Computed values

According to HSE06 hybrid DFT, K2AuI (space group Fm-3m, No. 225) has a density of 4.537 g/cm³, a mean distance to the nearest neighbour of 3.629 Å, a lattice constant a of 8.381 Å and a mean distance from the K site to its 8 nearest neighbours of 3.629 Å. According to r2SCAN meta-GGA, La4Ga2Al4SnGe (space group Imm2, No. 44) has a density of 5.510 g/cm³, a mean distance to the nearest neighbour of 2.785 Å, a lattice constant a of 4.383 Å, a lattice constant b of 17.97 Å, a lattice constant c of 7.606 Å and a mean distance from Ge to its 3 nearest neighbours of 2.466 Å. According to r2SCAN+rVV10, CuSn3O4 (space group Amm2, No. 38) has a density of 5.939 g/cm³, a mean distance to the nearest neighbour of 2.053 Å, a lattice constant a of 3.914 Å, a lattice constant b of 7.257 Å and a mean distance from the Cu site to its 4 nearest neighbours of 1.939 Å. At the r2SCAN meta-GGA level, SrMgCu2Ge2 (space group P-3m1, No. 164) shows a density of 5.608 g/cm³, a mean distance to the nearest neighbour of 2.639 Å, a lattice constant a of 4.235 Å, a lattice constant c of 7.327 Å and a mean distance from the Cu site to its 3 nearest neighbours of 2.466 Å. At the r2SCAN meta-GGA level, YZrCu2 (space group Fm-3m, No. 225) shows a density of 6.737 g/cm³, a mean distance to the nearest neighbour of 2.908 Å, a lattice constant a of 6.716 Å and a mean distance from the Cu site to its 8 nearest neighbours of 2.908 Å. According to HSE06 hybrid DFT, La2Pb2S3OCl2 (space group Pm, No. 6) has a density of 4.687 g/cm³, a mean distance to the nearest neighbour of 2.639 Å, a lattice constant a of 6.972 Å, a lattice constant b of 4.142 Å, a lattice constant c of 11.03 Å and a β of the conventional cell of 103.1 °. At the DFT (PBEsol) level, InSbSe4 (space group C2/m, No. 12) shows a density of 6.295 g/cm³, a mean distance to the nearest neighbour of 2.738 Å, a lattice constant a of 12.44 Å, a lattice constant b of 3.899 Å, a lattice constant c of 6.803 Å and a β of the conventional cell of 118.0 °. According to HSE06 hybrid DFT, FeRuGa6 (space group Pmn2_1, No. 31) has a density of 7.239 g/cm³, a mean distance to the nearest neighbour of 2.386 Å, a lattice constant a of 6.594 Å, a lattice constant b of 6.323 Å, a lattice constant c of 6.330 Å and a mean distance from Fe to its 9 nearest neighbours of 2.471 Å. According to r2SCAN meta-GGA, Sc2GaP (space group R-3m, No. 166) has a density of 3.932 g/cm³, a mean distance to the nearest neighbour of 2.668 Å, a lattice constant a of 3.630 Å, a lattice constant c of 21.16 Å and a mean distance from the Sc site to its 6 nearest neighbours of 2.745 Å. According to r2SCAN meta-GGA, Au5InAl4 (space group P4/mmm, No. 123) has a density of 11.63 g/cm³, a mean distance to the nearest neighbour of 2.754 Å, a lattice constant a of 3.100 Å, a lattice constant c of 17.94 Å and a mean distance from the Au site to its first shell of neighbours of 2.900 Å. According to r2SCAN meta-GGA, Ti6Al2C (space group P4/mmm, No. 123) has a density of 4.227 g/cm³, a mean distance to the nearest neighbour of 2.428 Å, a lattice constant a of 4.148 Å, a lattice constant c of 8.064 Å and a mean distance from the Al site to its 12 nearest neighbours of 2.906 Å. At the HSE06 hybrid DFT level, RaBaSrSe3 (space group C2/m, No. 12) shows a density of 5.337 g/cm³, a mean distance to the nearest neighbour of 3.243 Å, a lattice constant a of 24.21 Å, a lattice constant b of 4.651 Å, a lattice constant c of 8.065 Å and a β of the conventional cell of 109.5 °. According to r2SCAN meta-GGA, Mg2Si2P3Sb (space group C2, No. 5) has a density of 2.903 g/cm³, a mean distance to the nearest neighbour of 2.363 Å, a lattice constant a of 11.92 Å, a lattice constant b of 5.837 Å, a lattice constant c of 5.950 Å and a β of the conventional cell of 118.1 °. At the HSE06 hybrid DFT level, Cs6Au2IBr3 (space group C2, No. 5) shows a density of 4.140 g/cm³, a mean distance to the nearest neighbour of 3.677 Å, a lattice constant a of 9.146 Å, a lattice constant b of 15.86 Å, a lattice constant c of 9.139 Å and a β of the conventional cell of 109.5 °. At the r2SCAN meta-GGA level, Ca2CN2BrI (space group Cm, No. 8) shows a density of 3.250 g/cm³, a mean distance to the nearest neighbour of 2.100 Å, a lattice constant a of 9.219 Å, a lattice constant b of 4.072 Å, a β of the conventional cell of 96.13 ° and a mean distance from the Ca site to its 3 nearest neighbours of 2.458 Å. According to DFT (PBEsol), RbCdBiBr3Cl3 (space group P1, No. 1) has a density of 3.949 g/cm³, a mean distance to the nearest neighbour of 2.751 Å, a lattice constant a of 7.077 Å, a lattice constant b of 7.078 Å, a lattice constant c of 7.283 Å and a mean distance from the Bi site to its 6 nearest neighbours of 2.788 Å.